Within optB88-vdW//rev-vdW-DF2, F overlayer of adatoms on Al-terminated Ni₂Al₃(101̄1) (surface cell area 1.21 nm²) (remark: not checked against measurements; the surface itself rearranges) is found to have an average formation energy per adsorbed species at 6.6 per square nanometre, relative to F₂ in the gas phase of -4.72 eV, an average formation energy per adsorbed species at 8.3 per square nanometre, relative to F₂ in the gas phase of -4.72 eV, an average formation energy per adsorbed species at 10.8 per square nanometre, relative to F₂ in the gas phase of -4.69 eV, an average formation energy per adsorbed species at 12.4 per square nanometre, relative to F₂ in the gas phase of -4.67 eV and an average formation energy per adsorbed species at 17.4 per square nanometre, relative to F₂ in the gas phase of -4.58 eV.
Within rev-vdW-DF2, an adsorbate layer of C₂H₅ on NiAl(100) with Al termination (surface cell area 1.0 nm²) (remark: not checked against measurements; a forced packing, past saturation) is found to have an adsorbate formation energy averaged over the layer, 10.0 nm⁻², with chemical potentials set by CH₄(g) and H₂(g) of 1.42 eV and an adsorbate formation energy averaged over the layer, 12.1 nm⁻², with chemical potentials set by CH₄(g) and H₂(g) of 2.33 eV.
an adlayer of atomic Si on Al/Cu-terminated θ-CuAl2(101) (1.41 nm² cell) was studied in r2SCAN+rVV10//rev-vdW-DF2 (remark: not checked against measurements; lies above a mixture of thinner and denser layers in rev-vdW-DF2), where its adsorbate formation energy averaged over the layer, 10.7 nm⁻², with chemical potentials set by SiH₄(g) and H₂(g) equals 0.00 eV.